compound & case & theory & remark & harmonic wavenumber (intensity-weighted mean) [cm-1] & harmonic wavenumber with D in place of H [cm-1] \\
\hline
Q³ α-cristobalite SiO$_2$(101) surface (4.9 SiOH nm⁻²) & band of the C-H stretch of CH bonded to two C and Hf (mixed with the O-H stretch of hydrogen-bonded OH bonded to Si; 11 modes per cell) at the reacting site after the step O-Hf(C5H5)2Cl* + H2O → O-Hf(C5H5)2(OH)* + HCl (earlier: HfCp2Cl2 binds at O-H and loses Cl as HCl), cell area 1.6 nm² & r²SCAN+rVV10 & such values missed their lab check in r2SCAN+rVV10; the product may have lower forms & 3226 & 2386 \\